r2SCAN meta-GGA run on Cu1 Na3 O2 [Ibam] finished: volume = 13.4 Å³/atom
r2SCAN meta-GGA run on Co16 Ge8 Pb1 Ti7 [Fm-3m] finished: volume = 12.5 Å³/atom
r2SCAN+rVV10 run on In3 Mg2 Na3 [P-62m] finished: volume = 25.3 Å³/atom
r2SCAN meta-GGA run on K2Pt3O8 [C2/m] finished: volume = 15.2 Å³/atom